Computed values

With PET-OMat-S (machine-learned potential), we obtain for a Hf atom occupying a Mn lattice site in MnCo2Al4 in R-3m, rhombohedral (1 of 6 replaced) a substitutional energy of 0.62 eV.
Calculations on the (110) face of Mg2Sc2MnS6 in C2/m, monoclinic (15.7 Å thick) with PBEsol yield a magnetic moment of 0.45 μB per atom.
Calculations on a neutral Ga interstitial in InGaNAs in Pmm2 (32-atom cell, from the pure elements) with r2SCAN+SOC (remark: doubtful: it includes the strain energy of another functional's geometry) yield an energy of formation of 1.15 eV.
With HISS, we obtain for the (110) face of LiGaSi in F-43m, cubic (22.6 Å thick) (remark: doubtful: it includes the strain energy of another functional's geometry) a specific surface energy of 1.04 J/m2.
Calculations on the (001) face of ordered Ge0.4Si0.6 in C2/c, monoclinic (6.2-Å-thick slab passivated with hydrogen) with WC yield a CBM depth below vacuum of 3.07 eV.
Calculations on RuOs3Te4Se4 in C2/m, monoclinic with PBEsol yield a formation energy from the elements of -0.17 eV atom⁻¹.
Calculations on a Ti atom occupying a Nb lattice site (site 3 of 5) in TaNb12Sb3 in Pmmm, orthorhombic (with 4.17% titanium) with rev-vdW-DF2 yield a D(E) averaged from about 0.4 eV below to about 0.4 eV above EF of 0.818 states/eV per atom.
With r2SCAN, we obtain for the (10-10) face of Y3Rh2NiIn3 in P-62m, hexagonal (19.3 Å thick) a work function of 3.29 eV.
With HSEsol, we obtain for neutral interstitial Ni in Cu2NiSiO5 in C2/m, monoclinic (36-atom simulation cell) a largest on-site spin moment of 1.740 μ_B.
Calculations on a neutral Ba vacancy (3-fold site) in Ba3Sc2Bi4 in C2/m, monoclinic (relative to the pure elements, supercell of 27 atoms) with PBEsol (remark: doubtful) yield an energy of formation of 3.42 eV.
Calculations on a (10-10) film of Mg3Ir2PdIn3 (around 13 Å in thickness, indices relative to the ordered structure's axes, outermost In exchanged for Hg) with optB86b-vdW yield a D(E) averaged from about 0.2 eV below to about 0.2 eV above EF of 0.469 states/eV per atom.
Calculations on a Ta atom occupying a Hg lattice site in stannite-type Cu2HgSiTe4 (1 of 5 replaced) with r2SCAN yield a unit-cell parameter a of 6.144 angstrom, a c of 11.88 angstrom, an average of the 4 shortest interatomic distances from the doping site of 2.682 angstrom and a per-atom volume change ΔV/V0 of 0.056 %.
Calculations on a Lu atom occupying a Sc lattice site in ScCrS3 in R-3, rhombohedral (1 of 6 replaced) with r2SCAN yield a unit-cell parameter a of 6.270 angstrom, a c of 16.99 angstrom, an average of the 6 shortest interatomic distances from the doping site of 2.648 angstrom and a per-atom volume change ΔV/V0 of 1.099 %.
Calculations on Ti5Mn4Fe in P4/mmm, tetragonal with PBEsol yield a minimum optical phonon frequency ω_min at the Γ point (imaginary modes negative) of 59.04 cm⁻¹.
Calculations on the (11-20) surface of Ni2CuAl4 in R-3m (8.1 Å film) with optB88-vdW yield a D(E) averaged from about 0.2 eV below to about 0.2 eV above EF of 0.454 states/eV per atom.
With LDA, we obtain for a Sn atom occupying an In lattice site in Ba2RuInO6 in Fm-3m, cubic (1 of 4 replaced) (remark: not the ground state; doubtful: it includes the strain energy of another functional's geometry) a substitutional energy of -0.03 eV.
Calculations on the (110) face of Ti5CrRh4 in P4/mmm, tetragonal (6.3 Å thick) with PBEsol yield a magnetic moment of 0.22 μB per atom.
With PBEsol, we obtain for the (11-20) surface of KIrS2 in R-3m (7.4 Å film) an ionization potential (IP) of 3.68 eV.
With PBEsol, we obtain for ZrTaSi in I4/mmm, tetragonal a D(E) averaged from about 0.2 eV below to about 0.2 eV above EF of 0.498 states/eV per atom, a VRH shear modulus G of 66.22 GPa, a Young's modulus E in the Hill approximation of 175.3 GPa, a C11 of 212.9 GPa, a C12 of 190.8 GPa and a C13 of 85.47 GPa.
Calculations on an Au atom occupying a Mg lattice site in Ca3MgO4 in Pmmm, orthorhombic (1 of 4 replaced) with r2SCAN yield a computed maximum gap around the Fermi energy of 1.575 eV and a computed E_gap (HOMO-LUMO) of 0.690 eV.
Calculations on the (110) face of Nb5W3 in P4/mmm, tetragonal (4.5 Å thick) with r2SCAN yield a specific surface energy of 2.72 J/m2.
With HSEsol, we obtain for the (100) surface of Pt2Ni8Ga in C2/m (12.3 Å film) a magnetic moment of 0.68 μB per atom.
With HSE06, we obtain for a Ta atom occupying a vanadium lattice site in VCuAl in P4/nmm, tetragonal (1 of 8 replaced) a D(E) averaged from about 0.4 eV below to about 0.4 eV above EF of 0.365 states/eV per atom.
Calculations on Mg2La8In in C2/m, monoclinic with r2SCAN+SOC yield a volume per atom of 34.4 Å3/atom.
Calculations on a Ga atom occupying a Ge lattice site (site 1 of 3) in MnFe6Ge6 in P6/mmm, hexagonal (with 16.7% gallium) with HSE06 yield a D(E) averaged from about 0.4 eV below to about 0.4 eV above EF of 0.364 states/eV per atom, an electron spin polarization in an energy window around EF of -12.32 %, a total spin magnetic moment of the cell of 19.51 μ_B and a largest on-site spin moment of 4.266 μ_B.
With OFR2, we obtain for the (110) face of TiCu8 in I4/mmm, tetragonal (10.9 Å thick) a work function of 4.43 eV.
Calculations on CuNbSe3 in R-3, rhombohedral with MACE-MPA-0 (machine-learned potential) yield a volume per atom of 20.4 Å3/atom.
With HSE06, we obtain for a Li atom occupying a Sn lattice site in stannite-type Cu2ZnSnSe4 (1 of 4 replaced) (remark: doubtful: the moment doesn't fit the electron count, so bands are partly filled on this k-mesh) a computed maximum gap around the Fermi energy of 0.350 eV, a computed E_gap (HOMO-LUMO) of 0.000 eV, a total spin magnetic moment of the cell of 1.25 μ_B and a largest on-site spin moment of 0.075 μ_B. Experimentally, undoped Cu2ZnSnSe4 (I-4) has a band gap of 1.0 eV (direct).
Calculations on the (001) face of MnAl2Ge in Cmcm, orthorhombic (11.8 Å thick) with HSE06 yield a magnetic moment of 0.58 μB per atom.
With HSE06, we obtain for a neutral Zn vacancy in K2ZnPo2 in Ibam, orthorhombic (30-atom simulation cell) (remark: doubtful) a computed maximum gap around the Fermi energy of 1.035 eV.
Calculations on the (110) face of CoNiAs in F-43m, cubic (7.6 Å thick) with PBEsol yield a computed VBM–CBM gap of 0.00 eV.
With HSE06+D3, we obtain for LiH3S2 in C2/m, monoclinic a computed VBM–CBM gap of 5.16 eV.